Computed values

Task: estimate the DFT-r2SCAN result for interstitial H near the interface of ZrO2/SiO2 on Si(001) (0.7 Å into the amorphous SiO2 from interface 2, the first interface of SiO2 with ZrO2, bonded to 1 O at charge +1, bonded to 2 Zr at charge -1, Fermi level at the VBM of Si, against H2 molecules) (remark: one site in one model; not checked against measurements).
Answer: formation energy (charge +1) 0.04 eV

Task: estimate the r2SCAN+rVV10 result for the band of the Hf-N stretch of N bonded to two C and Hf (the highest in wavenumber of 3 such; one mode per cell) at the reacting site after the step O-H* + Hf(NEtMe)4 → O-Hf(NEtMe)3* + HNEtMe on amorphous SiO2 with 4.1 OH per nm² (1.5 nm² cell) (remark: such values missed their lab check in r2SCAN+rVV10; one small patch, and a learned potential made the glass; the product may have lower forms).
Answer: harmonic wavenumber 577 cm-1 and harmonic wavenumber with D in place of H 503 cm-1